At the DFT-r2SCAN level, LiCsO [No. 14] shows a pressure dependence of the mean index of refraction d⟨n⟩/dP of 53.49 10⁻³ per GPa, a maximum stress-optic constant C of 44.12 per TPa and a Brillouin figure (n⁷p²/ρv)_max of 198.5 10⁻⁹ m² s/kg.
At the DFT-r2SCAN level, La<sub>2</sub>NBr<sub>3</sub> [No. 72] shows a volume of 27.7 A^3/atom.
According to optB86b-vdW, NbSeCl [No. 186] has a formation energy of -1.21 eV/atom.
According to PBEsol, quasi-harmonic to first order, TlSm<sub>2</sub>Ge<sub>2</sub> [No. 127] has a PBEsol coefficient of linear thermal expansion (CLTE) at 300 K, averaged over the three axes of 14.1 ×10⁻⁶ K⁻¹, a linear thermal expansivity α averaged from 300 K to 1000 K using the PBEsol functional of 14.5 ×10⁻⁶ K⁻¹, an average Grüneisen parameter at 300 K (PBEsol) of 1.75 and an α<sub>V</sub> B<sub>T</sub> (300 K, PBEsol) of 2.99 MPa/K.
According to r2SCAN+rVV10, ErOCl [No. 186] (remark: 4f levels left out) has a computed band gap of 4.90 eV.
At the r2SCAN+rVV10 level, CaMgBr4 [P2/m] shows a ρ<sub>calc</sub> of 3.63 g/cm^3, a formation energy with respect to competing phases of 19 meV per atom and an energy of cohesion of 3.65 eV/atom.
According to r2SCAN, for the best-conducting or the mean polarisation, Ti<sub>2</sub>GeC MAX phase [No. 194] has a lowest plasmon energy (best-conducting or mean polarization) of 17.70 eV.
At the r2SCAN+rVV10 level, NbO<sub>4</sub>Cl [No. 4] shows a low-frequency dielectric constant of 33.9.